DFT results

With r2SCAN meta-GGA, we obtain for Al$_{3}$HfSi [Cmcm] an energy of formation of -0.25 eV/atom. With r2SCAN meta-GGA, we obtain for WOsC [P63mc] an energy of formation of 0.10 eV/atom. Calculations on Ir$_{2}$SrO$_{5}$ [Pmma] with r2SCAN meta-GGA yield an energy of formation of -1.46 eV/atom. With r2SCAN+rVV10, we obtain for HfLaO [Pmma] an energy of formation of -2.07 eV/atom. With r2SCAN+rVV10, we obtain for Zr$_{2}$GeO$_{6}$ [C2/c] an energy of formation of -3.18 eV/atom. With HSE06 hybrid DFT, we obtain for IrBa$_{3}$O$_{6}$ [R$\bar{3}$] an energy of formation of -2.00 eV/atom. Calculations on orthorhombic TcSrO$_{3}$ with HSE06 hybrid DFT yield an energy of formation of -2.28 eV/atom. With r2SCAN+rVV10, we obtain for BiTlLi$_{2}$ [P6$_{3}$/mmc] an energy of formation of -0.36 eV/atom. With r2SCAN+rVV10, we obtain for CuMgNiCoSe4 [P63/mmc] an energy of formation of -0.53 eV/atom. With r2SCAN meta-GGA, we obtain for CoPd$_{2}$Si [Pnma] an energy of formation of -0.34 eV/atom. Calculations on MnWSiS6 [P-1] with r2SCAN+rVV10 yield an energy of formation of -0.70 eV/atom. Calculations on ordered W$_{0.5}$Mo$_{0.5}$S$_{2}$ [Pmm2] with r2SCAN+rVV10 yield an energy of formation of -0.93 eV/atom. Calculations on Ru$_{2}$CuO$_{6}$ [Pbcn] with r2SCAN+U yield an energy of formation of -1.06 eV/atom. With r2SCAN+rVV10, we obtain for RbMnP [P4/nmm] an energy of formation of -0.66 eV/atom. Calculations on Sc3In3N2O2F20 [P-1] with r2SCAN meta-GGA yield an energy of formation of -2.92 eV/atom. Calculations on TaMnCo2 [Fm-3m] with r2SCAN meta-GGA yield an energy of formation of -0.29 eV/atom.